formula  case  method  remark  result
bare Ru(0001)  band of the antisymmetric N-C stretch of CH3 bonded to N (mixed with the rock of CH3 bonded to N; one mode per cell) at the reacting site before the step NMe2* → NMe* + CH3* (earlier: NMe2 is adsorbed alone), 1.0 nm² cell  GGA-PBEsol  -  avg. bond length (stretching bonds) 1.458 angstrom
β-Si$_{3}$N$_{4}$(0001) with surface densities of 6.0 nm⁻² for NH$_{2}$ and 6.0 nm⁻² for NH  band of the antisymmetric C-H stretch of CH2 bonded to two C (mixed with the antisymmetric C-H stretch of CH3 bonded to C; one mode per cell) at the reacting site after the step N-H* + Si(nPr)(OMe)3 → N-Si(nPr)(OMe)2* + MeOH, cell covering 1.5 square nanometres  rev-vdW-DF2  the product may have lower forms  avg. bond length (stretching bonds) 1.105 angstrom
clean Rh(111) surface  band of the Ni-C stretch of C bonded to Ni and O (one mode per cell) at the reacting site after the step Ni(CO)4 → Ni(CO)3* + CO*, cell covering 1.0 square nanometres  GGA-PBEsol  the product may have lower forms  avg. bond length (stretching bonds) 1.764 angstrom
hexagonal-phase La$_{2}$O$_{3}$(0001), bare  band of the symmetric Si-C stretch of CH3 bonded to Si (one mode per cell) at the reacting site after the step SiMe3(NMe2) → SiMe3* + NMe2*, cell covering 1.2 square nanometres  GGA-PBEsol  the product may have lower forms  avg. bond length (stretching bonds) 1.877 angstrom
α-cristobalite SiO$_{2}$(101) surface with 4.9 single silanol groups per nm²  band of the O-H stretch of weakly hydrogen-bonded OH bonded to Si (the higher in wavenumber of 2 such; one mode per cell) at the reacting site before the step O-HfBr3* + H → O-HfBr2* + HBr (earlier: HfBr4 binds at O-H and loses Br as HBr), cell covering 1.6 square nanometres  r2SCAN+rVV10  -  avg. bond length (stretching bonds) 0.964 angstrom; longitudinal interatomic force constant (Cartesian IFC) of the bond 48.3 eV/Å²; hydrogen-bonded H···Br separation 2.67 angstrom
clean Ge(001)-(2×1) surface  band of the symmetric P-H stretch of PH2 bonded to Ge (one mode per cell) at the reacting site after the step PH3(g) → PH2* + H* (at the two atoms of one dimer (bare Ge and bare Ge)), cell covering 2.6 square nanometres  r2SCAN+rVV10  the product may have lower forms  avg. bond length (stretching bonds) 1.424 angstrom; longitudinal interatomic force constant (Cartesian IFC) of the bond 19.5 eV/Å²
clean Mo(110) surface  band of the antisymmetric C-H stretch of CH3 bonded to In and Mo (one mode per cell) at the reacting site after the step InMe3 → InMe2* + Me*, cell covering 1.1 square nanometres  rev-vdW-DF2  the product may have lower forms  avg. bond length (stretching bonds) 1.102 angstrom
fluorinated monoclinic HfO2(-111), with 18.3 F per nm²  band of the Hf-F stretch of F bonded to three Hf (mixed with the skeletal bend at Hf bonded to four F and three O; skeletal bend at Hf bonded to five F and three O; 3 modes per cell), cell covering 1.3 square nanometres  r2SCAN+rVV10  -  avg. bond length (stretching bonds) 2.209 angstrom; longitudinal interatomic force constant (Cartesian IFC) of the bond 3.6 eV/Å²
otherwise H-saturated Si(110) surface  band of the antisymmetric C-H stretch of CH3 bonded to Ge (2 modes per cell) at the reacting site before the step CH3* + H* → CH4(g) (at two bonded surface atoms (Ge-CH3 and Ge-H)), cell covering 1.3 square nanometres  rev-vdW-DF2  -  avg. bond length (stretching bonds) 1.099 angstrom
clean Ir(111) surface  band of the symmetric C-H stretch of CH2 bonded to two Ir (one mode per cell) at the reacting site after the step Me* → CH2* + H* (earlier: Me is adsorbed alone), cell covering 1.0 square nanometres  r2SCAN+rVV10  other bonds also changed, which the equation doesn't show; the product may have lower forms  avg. bond length (stretching bonds) 1.096 angstrom; longitudinal interatomic force constant (Cartesian IFC) of the bond 29.5 eV/Å²
bare Cu(100)  band of the C-H stretch of CH3 bonded to N (2 modes per cell) at the reacting site after the step SiMe3(NMe2) → SiMe3* + NMe2*, 1.0 nm² cell  r2SCAN+rVV10  the product may have lower forms  avg. bond length (stretching bonds) 1.101 angstrom; longitudinal interatomic force constant (Cartesian IFC) of the bond 27.2 eV/Å²
one-third dissociated H$_{2}$S monolayer on zinc-blende ZnS(110) (one molecule per surface Zn, fragments SH and H)  band of the S-H stretch of hydrogen-bonded SH2 bonded to Zn (one mode per cell) at the reacting site before the step S-H* + SiMe3(NMe2) → S-SiMe3* + HNMe2, cell covering 1.2 square nanometres  GGA-PBEsol  -  avg. bond length (stretching bonds) 1.404 angstrom